Simulation summary

compound; case; theory; remark; log10 of the uptake rate ratio of Ru(0001) to Si3N4 at 150 °C; log10 of the uptake rate ratio of Ru(0001) to Si3N4 at 250 °C; log10 of the uptake rate ratio of Ru(0001) to Si3N4 at 350 °C
bare Ru(0001) vs. amorphous Si3N4 (4.3 nm⁻² NH2, 4.3 nm⁻² NH); "initial uptake of bis(ethylcyclopentadienyl)ruthenium after the inhibitor acetic acid (100 Pa; a layer with a one-molecule gap in each cell wherever it stays), precursor at 10 Pa"; transition-state theory on optB88-vdW//r2SCAN+rVV10 (no better than guessing on published processes); "r2SCAN+rVV10 missed its lab check on sticking probabilities; first steps on ideal surfaces, not a film's selectivity; one patch of a glass that a learned potential made; the slab has a lower form; this approach missed its lab check on selectivity; uptake on Ru(0001) is rough; uptake on Si3N4 is rough"; 18.2; 14.4; 12.1